Computed values

With DFT (r2SCAN), we obtain for a sheet of TiOBr an a of 3.377 Å, a b of 4.024 Å, a nearest-neighbor distance averaged over all atoms of 2.203 Å and a height difference Δz between the highest and lowest atoms of 5.185 Å. With SevenNet-l3i5 (machine-learned potential), we obtain for Pb4SnS4Se (R3m) (-1.6% biaxial strain in the (11-20) plane) a V/N of 26.8 Å3/atom.